First-principles data

[PBEsol+DMFT] AlNi2Ru4Ti2Si3 (No. 107): largest paramagnetic-state d-shell local moment at long times = 0.097 μ_B, max. d-shell μ_inst = 1.566 μ_B, mass enhancement m*/m = 1.160
[PBEsol+DMFT] D022 Al3Nb: largest paramagnetic-state d-shell local moment at long times = 0.000 μ_B, max. d-shell μ_inst = 1.700 μ_B
[PBEsol+DMFT] D03 AlFe3: largest paramagnetic-state d-shell local moment at long times = 2.305 μ_B, max. d-shell μ_inst = 2.600 μ_B
[PBEsol+DMFT] NbTe3 (No. 63), 2D sheet, 1-layer: largest paramagnetic-state d-shell local moment at long times = 0.073 μ_B, max. d-shell μ_inst = 1.734 μ_B, mass enhancement m*/m = 1.054
[PBEsol+DMFT] Cr2ZnGeO6 (No. 146), point defect Sn(Ge), 1/4 substitution: largest paramagnetic-state d-shell local moment at long times = 2.939 μ_B, max. d-shell μ_inst = 3.069 μ_B
[PBEsol+DMFT] Sr3InCrO6 (R-3c) (remark: not the ground state): largest paramagnetic-state d-shell local moment at long times = 2.915 μ_B, max. d-shell μ_inst = 3.053 μ_B
[PBEsol+DMFT] CuCrTi3Te8 (No. 160): largest paramagnetic-state d-shell local moment at long times = 3.452 μ_B, max. d-shell μ_inst = 3.657 μ_B
[PBEsol+DMFT] Cu2ScO4 (No. 15), point defect Lu(Sc), 1/4 substitution (remark: doubtful: the cells may differ in a second way, such as a distortion that only some of them made, so their differences needn't come from the stated change): largest paramagnetic-state d-shell local moment at long times = 0.650 μ_B, max. d-shell μ_inst = 0.898 μ_B
[PBEsol+DMFT] MnLaO3 (No. 62), neutral point defect V(La), supercell of 40 atoms: largest paramagnetic-state d-shell local moment at long times = 3.563 μ_B, max. d-shell μ_inst = 3.727 μ_B
[PBEsol+DMFT] Ga2Pd2ScLa, (10-10)-oriented film, approximately 12 Å thick, with Al on the outermost Ga sites: largest paramagnetic-state d-shell local moment at long times = 0.024 μ_B, max. d-shell μ_inst = 0.778 μ_B, mass enhancement m*/m = 1.005
[PBEsol+DMFT] PtFeMnTi (No. 216), neutral point defect V(Fe), supercell of 32 atoms: largest paramagnetic-state d-shell local moment at long times = 3.633 μ_B, max. d-shell μ_inst = 3.772 μ_B
[PBEsol+DMFT] MnPbNa2Cl6 (No. 146), neutral point defect V(Na) (site 1 of 2), supercell of 30 atoms: largest paramagnetic-state d-shell local moment at long times = 4.875 μ_B, max. d-shell μ_inst = 4.888 μ_B